When the elementary step CHC(O)CF(O)O* + * → CHCO* + OCFO* on Cu(111) is calculated with r2SCAN+rVV10//rev-vdW-DF2 (remark: not checked against measurements), the reaction energy for separately adsorbed reactants and products is -1.42 eV. When RuO4 adsorbed on W(110)-(2×1)-O with 0.5 ML O in threefold hollows (adsorbed as the whole molecule, 0.88 per square nanometre) is calculated with r2SCAN+rVV10 (remark: at best metastable, as a reacted form is lower in r2SCAN+rVV10), the surface deformation energy is 1.67 eV, the adsorbate preparation energy is 3.96 eV, the interaction energy between the deformed adsorbate and the deformed surface is -9.68 eV, the nonlocal vdW term of the adsorption energy is -0.52 eV, the change in zero-point vibrational energy on adsorption is 0.03 eV and the highest harmonic wavenumber of the adsorbate is 986 1/cm. We ran rev-vdW-DF2 on BBB adsorbed on Si-terminated tetragonal MoSi2(112) and found that its net atoms-in-molecules (AIM) charge of the adsorbate is -2.13 e, its work function change upon adsorption at one adsorbate per 1.24 nm² is 0.23 eV and its highest harmonic vibrational frequency of the adsorbate is 1051 1/cm. When Ti(N(CH3)2)3Cp adsorbed on Al-terminated Al3Ti(110) is calculated with r2SCAN+rVV10//rev-vdW-DF2 (remark: the same calculation in rev-vdW-DF2 missed its lab check), the energy of formation from gaseous Ti(N(CH3)2)3Cp is -1.19 eV and the E_form using solid Ti and CH4, NH3 and H2 gases as references is 9.47 eV. When Co diffusion by exchange with a vacancy in hexagonal Ti5Si3 (pentatitanium trisilicide) (#193) (on the Ti sublattice, in a pair with one Ti vacancy) is calculated with PBEsol on r2SCAN geometries (remark: not checked against measurements; activation energies built on it missed their lab check), the migration energy along [001] is 2.61 eV, the upper-bound activation energy for migration in three dimensions is 3.53 eV and the highest saddle-point energy for solute jumps, relative to the most stable solute–vacancy pair is 2.45 eV. When hexagonal TiB2 (titanium diboride) (#191) is calculated with r2SCAN, the mean net atomic charge of Ti from Bader (QTAIM) analysis is 1.54 e and the mean net atomic charge of B from Bader (QTAIM) analysis is -0.77 e. We ran DD-RSH-CAM on As on Te's site in alpha-GeTe (R3m) (remark: this method missed its lab check) and found that its maximum stable charge state, q_max is 0.00 e and its lowest value of q among the stable charge states is -1 e. When the gas-phase dissociative ionization e⁻ + TiCl(OMe)2 → TiCl(OMe)⁺ + OCH3 + 2 e⁻ is calculated with PBE0-D3(BJ)//ωB97X-D3(BJ) (remark: not checked against measurements), the thermochemical reaction threshold ΔE(0 K) is 11.56 eV. When cubic Cu2HfIn (#225) is calculated with RPBE + Boltzmann transport with electron-phonon scattering (remark: the same calculation in r2SCAN missed its lab check on Hall coefficients for a constant mean free path), the ordinary RH at 295 K (low-field limit, negative if electron-like) is -3.13 ×10⁻¹⁰ m³/C and the phonon-limited μH(295 K) is 23 cm² V⁻¹ s⁻¹. We ran DD-r2SCAN on Cu on the Hf site (CuHf) in monoclinic HfZrO4 (HZO) (#7) (total magnetization (μB): 4 for q = +1, 3 for q = 0) (remark: one charge is never the lowest (negative U); the same atoms are lower as another defect; the spin is unsure; such values missed their lab check) and found that its relaxation energy in charge state +1, from the equilibrium geometry of charge state 0 is 1.02 eV, its Huang–Rhys factor S for relaxation in charge state +1 from the geometry of charge state 0 is 30, its effective vibrational quantum ħΩ at charge +1 along the generalized coordinate Q between charge states +1 and 0 is 28 meV, its relaxation energy in charge state 0, from the equilibrium geometry of charge state +1 is 1.02 eV, its Huang–Rhys factor S for relaxation in charge state 0 from the geometry of charge state +1 is 29 and its effective vibrational quantum ħΩ at charge 0 along the generalized coordinate Q between charge states +1 and 0 is 29 meV. We ran r2SCAN on a Zn atom (bonded to 4 O; 2.97 Å from the defect) at an O vacancy holding one H (charge -1; as H on metal; the missing O was bonded to 1 In and 2 Ga; nearest metals Ga at 1.7 Å, Ga at 1.8 Å, In at 2.5 Å, Ga at 3.4 Å and Zn at 3.4 Å) in a-InGaZnO4 obtained at a quenching rate of 270 K ps⁻¹ (remark: such values missed their lab check; a learned potential made the glass; metals trap two of the electrons, and in HSE06 such forms are almost never as stable as charge +1; includes a lasting rearrangement of the glass) and found that its ⁶⁷Zn NQCC (C_Q) is 24.9 MHz and its quadrupole asymmetry parameter η is 0.72. We ran RPBE on rescaled PBEsol geometries on the step along [1-10] on the (110) surface of cubic NiAl (nickel monoaluminide) (#221) ((4 4 -1) vicinal, 11.4 Å terraces, step height 1 layer, no reconstruction, 2nd-lowest-energy edge termination (PBEsol, midpoint μ), min. CN = 7 at Ni, Al deficit 0.5 atoms/period vs bulk + terraces) (remark: such dipoles came out smaller than the few measured ones) and found that its step-induced dipole moment μ per edge repeat (μ > 0 lowers the work function) is 0.118 D. When the gas-phase reaction HfCpCl3 + Si(CH3)(OSiH3)3 → Hf(CH3)CpCl2 + SiCl(OSiH3)3 (second reactant: a molecular model of a methyl; surface modeled: a low-k organosilicate) is calculated with transition-state theory with Eckart tunneling on PW6B95-D3(BJ)//ωB97X-D3(BJ) (remark: not checked against measurements; another of the model's groups binds in the highest saddle, which may lie too low), the log10 of the high-pressure-limit rate constant (cm³ molecule⁻¹ s⁻¹) at 100 °C is -38.7, the log10 of the high-pressure-limit rate constant (cm³ molecule⁻¹ s⁻¹) at 200 °C is -34.4, the log10 of the high-pressure-limit rate constant (cm³ molecule⁻¹ s⁻¹) at 300 °C is -31.5 and the log10 of the high-pressure-limit rate constant (cm³ molecule⁻¹ s⁻¹) at 400 °C is -29.4. We ran r2SCAN+rVV10 on the etch step (*O)SiF3 + COF2(g) → *OCOF + SiF4(g) (COF2 breaking the last Si-O back bond; once the site has reacted with 1 HF) on low-quartz SiO2 (0001) surface capped with F at 9.7 atoms per nm² (cell area 1.44 nm²) and found that its newly formed O–C bond distance in the product state is 1.31 Å. When the reaction [C4H9S]* + RuCp2 → C5H5* + [C4H9S]Ru(C5H5) (RuCp2 = bis(cyclopentadienyl)ruthenium) at a full inhibitor layer of butanethiol (bound by BuSH → C4H9S* + ½ H2; 5.6 per nm²), less one molecule per cell, on clean (100) surface of TiN (surface cell area 1.78 nm²) is calculated with r2SCAN+rVV10 (remark: not checked against measurements; from a constrained structure, not a true saddle; the reference layer relaxed to a lower form), the transition-state level, with the zero of energy at the separated reactants is 4.06 eV and the activation barrier from the adsorbed state is 4.60 eV. When dissociative electron capture by gaseous GeH2(OH2) to form atomic hydrogen and GeH(OH2)⁻ (a loose cluster of fragments) is calculated with CCSD(T)//ωB97X-D3(BJ) (remark: not checked against measurements), the thermochemical reaction threshold ΔE(0 K) is 1.84 eV. When the gas-phase dissociative electron attachment e⁻ + SiH3(tBu) → SiH2(tBu) + H⁻ is calculated with CCSD(T)//ωB97X-D3(BJ) (remark: not checked against measurements), the thermochemical reaction threshold ΔE(0 K) is 3.21 eV. When an isolated pair of neutral Sr atoms (lowest electronic state found, relative to the separate atoms) is calculated with scalar-relativistic Hartree-Fock (remark: not checked against measurements), the interaction energy ΔE_int at 3.5 Å is 0.616 eV, the interaction energy ΔE_int at 3.75 Å is 0.469 eV and the interaction energy ΔE_int at 4 Å is 0.267 eV. We ran PBE0-D3(BJ)//ωB97X-D3(BJ) on the splitting of a free YBr2 molecule into neutral YBr and Br fragments (remark: not checked against measurements) and found that its bond strength (BDE, 0 K) is 4.50 eV. When a complex of the H interstitial and the N interstitial (H_i–N_i) in m-hafnium oxide (global-minimum configuration found for each charge state) is calculated with DD-r2SCAN (remark: not checked against measurements), the algebraically smallest eigenvalue of Pij, the elastic dipole tensor, in the 0 charge state (positive if the crystal expands) is -0.1 eV, the second-largest principal component of the elastic dipole tensor for charge state 0 (positive if the defect expands the lattice) is 4.7 eV and the largest principal value of the elastic dipole tensor in charge state 0 (positive for lattice expansion) is 11.0 eV. When a substitutional Ti atom (TiNb) in cubic Nb (niobium) (#229) is calculated with r2SCAN, the ΔV_rel, 216-site supercell is -1.1 Å³, the distance from the point-defect atom to the closest niobium atom is 2.87 Å and the Bader net charge of the titanium atom forming the defect is 0.93 e. We ran r2SCAN+rVV10 on an O atom (in a molecule with no bond to the surface; bonded to H and C; accepting 2 H bonds from O, donating an H bond to O) of intact adsorbed MeOH on hydroxylated α-Al2O3(0001), with 15.3 bridging OH per nm² (coverage 0.73 per nm²) and found that its bond distance R(O–H) is 0.99 Å, its bond distance R(O–C) is 1.42 Å, its shortest H···acceptor distance among hydrogen bonds accepted from O is 1.93 Å, its donated H-bond length (H···O) is 1.65 Å and its height z (z = 0 at the top heavy atom of the adsorbate-free surface) is 2.3 Å. We ran r2SCAN on the (321) twin boundary in rutile TiO2 (remark: not checked against measurements) and found that its ideal brittle fracture energy of the perfect lattice on the GB planes is 2.04 J m⁻². We ran PBEsol on tetragonal (P42/nmc) HfO2 with La on 3.12% of the cation sites, Gd on 3.12% of the cation sites and compensating vacancies on 1.56% of the O sites (stress-free, one quasi-random Hf30LaGdO63 cell) (remark: the same calculation in r2SCAN+rVV10 missed its lab check; the tetragonal cell is distorted, and is tetragonal only on average) and found that its εr^S (static, mean) is 31.3, its smallest principal value of εr^S (static) is 22.9, its median principal value of the static relative permittivity tensor, constant strain is 34.3 and its highest principal component of the static clamped-strain permittivity is 36.7.